Simulation summary

Task: estimate the HLE16 result for KAgCl2 (potassium dichloroargentate(I)) in No. 12.
Answer: ε_∞ (isotropic average) 1.914 and orientationally averaged refractive index in the long-wavelength limit 1.383

Task: estimate the PBEsol result for BeAg2TiS4 in I-42m (remark: doubtful).
Answer: ε_∞ (isotropic average) 9.103 and orientationally averaged refractive index in the long-wavelength limit 3.017

Task: estimate the r2SCAN+D3(BJ) result for RbLiGeF6 in P312.
Answer: ε_∞ (isotropic average) 1.866, orientationally averaged refractive index in the long-wavelength limit 1.366 and linear birefringence (e-ray index minus o-ray index) -0.004

Q: What does PBEsol give for BaCaTiSnO6 in No. 216?
A: The ε_∞ (isotropic average) is 5.148, the orientationally averaged refractive index in the long-wavelength limit is 2.269 and the linear birefringence (e-ray index minus o-ray index) is 0.000.

Q: What does r2SCAN+D3(BJ) give for NbIO4F2 in P1?
A: The ε_∞ (isotropic average) is 3.686 and the orientationally averaged refractive index in the long-wavelength limit is 1.920.

Task: estimate the r2SCAN+D4 result for CsTlCu2Br3Cl in P1 (+2.4% biaxial strain in the (001) plane).
Answer: ε_∞ (isotropic average) 3.351 and orientationally averaged refractive index in the long-wavelength limit 1.831

Task: estimate the PBEsol result for BaPtO3 (barium platinate) in No. 186.
Answer: ε_∞ (isotropic average) 5.084, orientationally averaged refractive index in the long-wavelength limit 2.255 and linear birefringence (e-ray index minus o-ray index) 0.561

Q: What does PBEsol give for YHgO6I in P312 (on the lattice of AcHgO6I) (remark: doubtful)?
A: The ε_∞ (isotropic average) is 4.662 and the orientationally averaged refractive index in the long-wavelength limit is 2.159.